formula; symmetry; theory; total magnetic moment per atom [μ_B/atom]
Hg2Cd; I4/mmm; r²SCAN; 0.00
YNiPb; #62; r²SCAN; 0.00